Computed values

When Bi2O2Te (space group Fmmm) is calculated with PET-OMAD-S (machine-learned potential), the elastic stiffness constant C44 is 27.21 GPa, the maximum zone-centre vibrational frequency of the computational cell is 421.0 cm^-1, the VRH Poisson's ratio is 0.302, the polycrystalline longitudinal sound velocity is 3.609 km s⁻¹, the isotropic aggregate VS is 1.922 km s⁻¹ and the Debye temperature from elastic constants is 236.2 K.
We ran PET-MAD-S 1.6 (machine-learned potential) on Br2 Cl4 Fr2 Na1 Sc1 (space group I4/mmm) and found that its elastic stiffness constant C44 is 11.05 GPa, its VRH Poisson's ratio is 0.240, its polycrystalline longitudinal sound velocity is 2.888 km s⁻¹, its isotropic aggregate VS is 1.688 km s⁻¹ and its Debye temperature from elastic constants is 176.8 K.
We ran PET-MAD-S 1.6 (machine-learned potential) on As2 In5 P3 (space group R3m) and found that its elastic stiffness constant C44 is 23.72 GPa, its VRH Poisson's ratio is 0.307, its hardness (Vickers, empirical estimate) is 4.101 GPa, its polycrystalline longitudinal sound velocity is 4.385 km s⁻¹, its isotropic aggregate VS is 2.316 km s⁻¹ and its Debye temperature from elastic constants is 257.6 K.
When La3InO (space group P4/mmm) is calculated with MACE-MPA-0 (machine-learned potential), the elastic stiffness constant C44 is 38.64 GPa, the VRH Poisson's ratio is 0.292, the polycrystalline longitudinal sound velocity is 3.633 km s⁻¹, the isotropic aggregate VS is 1.967 km s⁻¹ and the Debye temperature from elastic constants is 221.1 K.
When As1 Ga2 In2 Sb3 (space group P3m1) is calculated with PET-MAD-S 1.6 (machine-learned potential), the elastic stiffness constant C44 is 20.69 GPa, the VRH Poisson's ratio is 0.279, the hardness (Vickers, empirical estimate) is 3.709 GPa, the polycrystalline longitudinal sound velocity is 3.808 km s⁻¹, the isotropic aggregate VS is 2.108 km s⁻¹ and the Debye temperature from elastic constants is 224.1 K.
We ran PET-OMAD-S (machine-learned potential) on As1 Cl1 Mg4 Se2 (space group I4/mmm) and found that its elastic stiffness constant C44 is 33.97 GPa, its maximum zone-centre vibrational frequency of the computational cell is 271.7 cm^-1, its VRH Poisson's ratio is 0.238, its polycrystalline longitudinal sound velocity is 5.133 km s⁻¹, its isotropic aggregate VS is 3.009 km s⁻¹ and its Debye temperature from elastic constants is 364.1 K.
When LaScAl2 (space group Fm-3m) is calculated with GGA-PBEsol, the elastic stiffness constant C44 is 74.09 GPa, the directionally averaged bare plasma frequency is 3.517 eV, the (ρλ)_avg over directions is 22.07 10⁻¹⁶ Ω m², the VRH Poisson's ratio is 0.236, the polycrystalline longitudinal sound velocity is 5.208 km s⁻¹ and the isotropic aggregate VS is 3.061 km s⁻¹.
We ran PET-MAD-S 1.6+D3(BJ) (machine-learned potential) on LiAlS2 (lithium aluminum disulfide) (space group P-4m2) and found that its elastic stiffness constant C44 is 28.06 GPa, its VRH Poisson's ratio is 0.290, its polycrystalline longitudinal sound velocity is 6.457 km s⁻¹, its isotropic aggregate VS is 3.512 km s⁻¹ and its Debye temperature from elastic constants is 435.4 K.
When Cu1 Si1 Zn1 (space group F-43m) is calculated with GGA-PBEsol, the elastic stiffness constant C44 is 43.59 GPa, the directionally averaged bare plasma frequency is 7.921 eV, the (ρλ)_avg over directions is 8.703 10⁻¹⁶ Ω m², the VRH Poisson's ratio is 0.357, the polycrystalline longitudinal sound velocity is 5.079 km s⁻¹ and the isotropic aggregate VS is 2.396 km s⁻¹.
We ran GGA-PBEsol on Al1 Lu1 (space group Pm-3m) and found that its elastic stiffness constant C44 is 80.23 GPa and its VRH Poisson's ratio is 0.269.
When Cd1 H1 Sb1 Sr1 (space group P3m1) is calculated with MACE-MPA-0 (machine-learned potential), the elastic stiffness constant C44 is 29.19 GPa, the VRH Poisson's ratio is 0.251, the polycrystalline longitudinal sound velocity is 3.523 km s⁻¹, the isotropic aggregate VS is 2.032 km s⁻¹ and the Debye temperature from elastic constants is 232.5 K.
When Ba2 O6 Ru1 Sr1 (space group R-3) is calculated with MACE-MPA-0 (machine-learned potential) (remark: not the ground state), the elastic stiffness constant C44 is 22.54 GPa, the VRH Poisson's ratio is 0.426, the polycrystalline longitudinal sound velocity is 4.491 km s⁻¹, the isotropic aggregate VS is 1.610 km s⁻¹ and the Debye temperature from elastic constants is 215.5 K.
When Al1 Na1 Te4 Zn2 (space group I-42m) is calculated with PET-OMat-S (machine-learned potential), the elastic stiffness constant C44 is 15.58 GPa, the VRH Poisson's ratio is 0.337, the polycrystalline longitudinal sound velocity is 3.353 km s⁻¹, the isotropic aggregate VS is 1.664 km s⁻¹ and the Debye temperature from elastic constants is 174.7 K.
We ran PET-OMat-S (machine-learned potential) on LaAgTe (space group P4/nmm) and found that its elastic stiffness constant C44 is 7.93 GPa and its VRH Poisson's ratio is 0.369.
We ran Stillinger-Weber (force field) on Cd2 Hg2 Se3 Te1 (space group P-4m2) and found that its elastic stiffness constant C44 is 25.85 GPa, its VRH Poisson's ratio is 0.306, its polycrystalline longitudinal sound velocity is 3.332 km s⁻¹, its isotropic aggregate VS is 1.762 km s⁻¹ and its Debye temperature from elastic constants is 190.4 K.
We ran GGA-PBEsol on TiTa2NbC4 (space group P4/mmm) and found that its elastic stiffness constant C44 is 184.6 GPa, its VRH Poisson's ratio is 0.217, its polycrystalline longitudinal sound velocity is 7.618 km s⁻¹, its isotropic aggregate VS is 4.577 km s⁻¹ and its Debye temperature from elastic constants is 683.4 K.